{"formula": "(1 0 0) tetragonal MgPtIn surface", "sg": "I4mm", "case": "13.9 Å thick film", "xc": "PBEsol", "electron work function [eV]": 3.99}
{"formula": "(1 0 0) monoclinic Sc2Al3Ge2 surface", "sg": "C2/m", "case": "4.8 Å thick film", "xc": "r2SCAN+SOC", "electron work function [eV]": 4.09}
{"formula": "(10-10) trigonal PtNi5 surface", "sg": "P-3m1", "case": "4.4 Å thick film", "xc": "HSE06", "electron work function [eV]": 4.45}
{"formula": "ScPd2Ga", "sg": "Fm-3m", "case": "(110) surface, 11.1 Å film", "xc": "r²SCAN", "electron work function [eV]": 3.99}